Calculated properties

With HSE06+D3(BJ)//r2SCAN+rVV10, we obtain for a cluster of 2 W atoms on the 2×1-reconstructed Si(100) surface with one Cl adsorbed on each dimer atom (lowest-energy motif found, surface reactions not excluded) (remark: the same calculation in r2SCAN+rVV10 missed its lab check; it reacts with the surface, and a lower structure may well be missing) a per-atom atomisation energy of the adsorbed cluster into gas-phase atoms, leaving the clean slab of 5.73 eV.

With DFT-PBEsol, we obtain for Sr-substituted polar orthorhombic Hf0.5Zr0.5O2 with Sr on 3.12% of cation sites and 1.56% of the O sites vacant to compensate it ((001) film, in-plane biaxial strain -1%, a single quasi-random Zr16Hf15SrO63 configuration, best (lowest) unconstrained path found for reversing P in 32 f.u.) (remark: not checked against measurements) a switching barrier E_b of 29.3 meV per formula unit.

Calculations on the reaction CH* → C* + H* on Al-terminated Al3Ti(110) precovered with 10.7 C per nm² (1.4 nm² cell) with harmonic transition-state theory on RPBE//rev-vdW-DF2 (remark: the surface itself rearranges; the layer rearranges into a lower form than its reference; an adsorbed state may be short-lived; the layer has a lower arrangement that the search missed; counts from the reactant's rearranged layer; may include a further rebuilding of the surface) yield a log10 k_f(200 °C) in s⁻¹ of -0.7, a log10 k_f(300 °C) in s⁻¹ of 1.7 and a log10 k_f(400 °C) in s⁻¹ of 3.4.

Calculations on the gas-phase dissociative ionization e⁻ + La(NHMe)3 → La(NHMe)2 + NHMe⁺ (rearranged) + 2 e⁻ with CCSD(T)//ωB97X-D3(BJ) (remark: not checked against measurements) yield a 0 K thermochemical threshold energy of 9.61 eV.